First-principles data

With r²SCAN+rVV10, we obtain for In(OH)3 [R-3] a V/N of 8.9 Å³/atom.